With r2SCAN, we obtain for an O vacancy with added H near the interface of amorphous HfO2 on amorphous Al2O3 (0.9 Å into the amorphous Al2O3 from interface 1) (remark: one site in one model; the passivant doesn't stay bonded at the defect; a nearby site is lower; a lower state of another sort isn't counted; includes a wider rearrangement of the stack; its depth differs with its charge; the same calculation in HSE06 missed its lab check) a thermodynamic charge-state transition energy (+3/+1) measured from the valence band top of amorphous HfO2 of 1.62 eV.
Calculations on oxygen interstitial close to the amorphous HfO2/amorphous SiO2 interface (on the a-SiO2 side, 4.0 Å from interface 1, bonds: 2 O at charge +2, 3 Hf at charge -2) with HSE06 (remark: one site in one model; the defect moves or rebonds away from this site; its depth differs with its charge; this method missed its lab check) yield a thermodynamic charge-state transition energy (+1/0) measured from the valence band top of amorphous HfO2 of 1.12 eV, a conduction band minimum of amorphous HfO2 minus the (+1/0) charge transition level of 4.44 eV, a thermodynamic charge-state transition energy (+1/0) measured from the valence band top of amorphous SiO2 of 1.90 eV and a conduction band minimum of amorphous SiO2 minus the (+1/0) charge transition level of 5.57 eV.